Q: What does r²SCAN give for TiS (P-6m2)?
A: The density is 4.47 g/cm³, the energy above competing phases is -124 meV/atom, the cohesive energy is 5.47 eV/atom and the states at Fermi level is 0.15 per eV per atom.
When TiS (rhombohedral, high temperature form) is measured, the density is 4.5 g/cm³.

Q: What does vdW-DF3-opt2 give for Pm2GeBr2 (R-3m, no. 166)?
A: The density is 5.75 g/cm³ and the energy above competing phases is -50 meV/atom.

Task: estimate the PBE result for chalcopyrite MgGeAs2.
Answer: density 4.02 g/cm³, energy above competing phases 20 meV/atom and cohesive energy 3.06 eV/atom

Task: estimate the r²SCAN result for Nb2Se (C2/m, no. 12).
Answer: density 7.81 g/cm³, energy above competing phases -21 meV/atom, cohesive energy 5.75 eV/atom and states at Fermi level 0.53 per eV per atom

Q: What does r²SCAN give for Cu3NiCa2Si4 (P-4m2, no. 115)?
A: The density is 4.65 g/cm³, the cohesive energy is 4.39 eV/atom and the states at Fermi level is 0.383 per eV per atom.

Q: What does r²SCAN+U give for Mn5Tl3O14 (R-3m, no. 166)?
A: The density is 7.82 g/cm³ and the energy above competing phases is 36 meV/atom.

Task: estimate the r²SCAN result for AgMg (I4_1/amd, no. 141).
Answer: density 6.09 g/cm³, energy above competing phases 39 meV/atom, cohesive energy 2.46 eV/atom and states at Fermi level 0.21 per eV per atom
As measured, AgMg (Pm-3m) has a density of 6.042 g/cm³ (single crystal, 298 K).

Task: estimate the r²SCAN+rVV10 result for K2TiGeSe4 (I-42m).
Answer: density 3.87 g/cm³ and cohesive energy 3.82 eV/atom